Computed values

formula & space group & functional & bulk modulus [GPa] & observed \\
\hline
tetravanadium heptoxide (V$_{4}$O$_{7}$) & #2 & r2SCAN+U & 217 & - \\
calcium aluminum vanadium oxide (Ca$_{2}$AlVO$_{5}$) & #46 & r2SCAN & 146 & - \\
SnS2 & R-3m & r2SCAN+rVV10 & 36 & SnS2 (P-3m1): bulk modulus 27.9 GPa \\
hafnium oxide (Hf$_{6}$O) & #148 & r2SCAN & 135 & - \\